At the learned potential, on a structure that it relaxed and DFT didn't level, the (0001) surface of Ru2Pd3 (space group R-3m) shows a MLIP adsorption energy of O (MLIP-relaxed structure, no DFT relaxation) of 1.68 eV, a ML-potential ΔE_ads(OOH) on the ML-relaxed, not DFT-relaxed, structure of 3.93 eV and a machine-learning force field (MLFF) ΔE_ads(O) − ΔE_ads(OOH) after MLFF relaxation with no DFT refinement of -2.25 eV.
At the DFT-PBE level, the Ir2Si (100) surface (space group Fm-3m) shows an E_surf of 2.09 J m⁻².
According to r2SCAN+rVV10, the CaB2C2 (001) surface (space group I4/mcm) has an electron work function of 1.72 eV.
At the DFT (r2SCAN) level, the CsIr2P2 (001) surface (space group I4/mmm) shows an E_surf of 0.34 J m⁻².